orthorhombic Mg1 Sb2 Sr2 in Cmc21, orthorhombic by SevenNet-0 (machine-learned potential) -> formation energy -0.92 eV/atom
trigonal C3 Si2 Ta1 in P3m1, trigonal by r2SCAN -> formation energy 0.51 eV/atom